Simulation summary

## an O vacancy with added 2 H near the interface of amorphous HfO2 on amorphous In3GaZn2O8, 0.5 Å into the amorphous In3GaZn2O8 from interface 1
DFT (r2SCAN) results
remark: one site in one model; not checked against measurements
energy gained by binding 2 separate interstitial H atoms from 6.3 Å into a-In3GaZn2O8 (positive if bound), EF at the bottom of the a-In3GaZn2O8 conduction band: -0.70 eV